Computed values

| crystal | case | functional | remark | result |
|---|---|---|---|---|
| N vacancy near the interface of SiO2 on Si3N4 (model 2) | a-Si3N4 side of interface 1, d = 0.0 Å | r2SCAN | one site in one model; one charge is only metastable; the glass itself may hold the carrier; the defect moves or rebonds away from this site; its rebonding leaves an atom further out short of a bond; the same calculation in HSE06 missed its lab check | (+2/+1) charge transition level above the VBM of amorphous Si3N4 -0.38 eV |
| near-interface nitrogen vacancy in a-Al2O3/a-Si3N4 | a-Si3N4 side, 5.2 Å from interface 2, site with 3 Si nearest neighbors | r2SCAN | one site in one model; one charge is only metastable; the same calculation in HSE06 missed its lab check | (+2/+1) charge transition level above the VBM of amorphous Si3N4 -0.13 eV |
| N dangling bond (backed by two Si) near the interface of Si3N4 on GaN(1-100) | a-Si3N4 side of interface 1, d = 1.5 Å | HSE06 | one site in one model; this method missed its lab check | (0/-1) charge transition level above the VBM of amorphous Si3N4 1.65 eV; separation between the amorphous Si3N4 conduction-band edge and the 0/-1 trap level, E_C − E_t 2.80 eV |